First-principles data

HF(a) → F(a) + H(a) on the Mo(110) surface predosed with carbon to a coverage of 11.6 atoms/nm², periodic surface cell of 1.12 square nanometres
functional: harmonic transition-state theory on RPBE//rev-vdW-DF2
remark: the layer has a lower arrangement that the search missed; the surface itself rearranges; counts from the reactant's rearranged layer; the search may have missed a lower arrangement of the layer; may include a further rebuilding of the surface; any barrier to entering the layer is left out
log10 of the reaction probability per collision from the gas (300 °C, if the layer doesn't block it): -3.6

the gas-phase dissociative ionization e⁻ + Bi(OMe)3 → Bi(OMe)2 + OCH3⁺ (rearranged) + 2 e⁻
functional: PBE0-D3(BJ)//ωB97X-D3(BJ)
remark: not checked against measurements
thermochemical threshold energy at 0 K: 9.98 eV

antipolar orthorhombic (Pbca) ZrO2 doped with 6.25 cat.% Ti, on a (001) polar-phase template at -2% epitaxial strain, in its own energetically favored orientation, one Zr30Ti2O64 quasirandom configuration
functional: PBEsol
remark: not checked against measurements
energy relative to the polar Pca21 film: -32.7 meV per formula unit

amorphous HfO2 surface bearing 6.7 OH groups per nm², reaction CH3O3S* + H2O → MeSO3H + OH* at a full inhibitor layer of methanesulfonic acid (bound by MeSO3H + OH* → CH3SO3* + H2O; 4.2 per nm²), 1.19 nm² periodic slab model
functional: ωB97M-V//r²SCAN+rVV10
remark: r2SCAN+rVV10 missed its lab check on layers' densities and losses; a higher saddle may lie on the way; one patch of a glass that a learned potential made
activation barrier (from the adsorbed state): 2.67 eV
transition-state energy (relative to the separated reactants): 1.65 eV

pristine RuAl(110), surface Al atom (bonded to 6 Ru and 3 Al, and to Ti of the adsorbate; 0.1 Å below the adsorbate-free surface's top heavy atom; one of 2 alike) beside reacted TiBr4 (split into Br3Ti (on Al and Ru) and Br (on Ru)), adsorbed at an areal density of 1.00/nm²
functional: r²SCAN ΔSCF on r²SCAN+rVV10 geometries
remark: its lab check passed, but had no case like this; its calibration, in a metal, may not carry over; other products may be lower
core-level Al 2p3/2 binding energy (from the Fermi level, calibrated to one measured line): 71.86 eV

In0.5Ga0.5P(001)-(2×2), H-covered, reaction GaCH3(g) + H* → GaH(CH3)* (insertion in a surface bond) at a surface P atom, each dimer carrying one hydrogen atom, supercell area 1.28 nm²
functional: r²SCAN+rVV10
remark: one random arrangement of the alloy
zero-point correction to the activation barrier (from the adsorbed state): -0.08 eV
zero-point correction to the transition-state energy (relative to the separated reactants): -0.03 eV
zero-point correction to the adsorption energy before reaction: 0.05 eV
zero-point correction to the reaction energy (from the separated reactants to the product): 0.05 eV

gas-phase dissociation MeN=CH2 → H2CN + CH3, parent molecule: N-methylmethanimine
functional: CCSD(T)//ωB97X-D3(BJ)
remark: not checked against measurements
bond dissociation energy at 0 K: 3.04 eV

gaseous ReO2F2⁻, anion of: difluorodioxorhenium
functional: ωB97M-V//ωB97X-D3(BJ)
ground-state spin multiplicity: 1

Σ33 (441)[1-10] symmetric tilt grain boundary in rock-salt TiN
functional: PBEsol
remark: not checked against measurements
work of separation: 3.96 J/m²

adsorbed iridium cluster of 3 atoms on graphene, most favorable adsorption geometry found, cluster unreacted with the surface
functional: r²SCAN+rVV10
remark: this method missed its lab check
binding energy per atom against isolated adatoms (positive if bound): 2.19 eV
energy to detach one atom as an isolated adatom: 3.38 eV
energy per atom relative to the bulk metal: 4.21 eV
binding energy per atom against free atoms (positive if bound): 3.36 eV

aq. reaction producing SiF3(OH) + H2 from HF + SiHF2(OH), undissociated solutes at 1 mol L⁻¹ in pure water, no explicit solvent molecules
functional: LC-ωPBE-D3(BJ)/SMD//B3LYP-D4
remark: checked against only a few measurements; the continuum hydrates HF too weakly
Gibbs energy of reaction at 25 °C: -100.0 kJ/mol

the second transition state in the aqueous cleavage of the Si-O bond of Si(OSiH3)3-OSiH3 (a cluster model of SiO2) by HF with H3O⁺, 3 further explicit waters, etchant at 1 mol/L, its parts already together, associative path; at this point: H transfer
functional: B3LYP-D4/C-PCM
Si-O distance (bond to the leaving group): 1.813 Å
magnitude of the imaginary frequency: 475 cm-1